Task: estimate the WC result for a (100) slab of TaWN$_{2}$ (Pmn2$_{1}$) (9.2 Å thick).
Answer: electron work function 3.66 eV

Task: estimate the rVV10 result for a (111)-oriented film of chromium (Cr) (around 11 Å in thickness).
Answer: electron work function 4.42 eV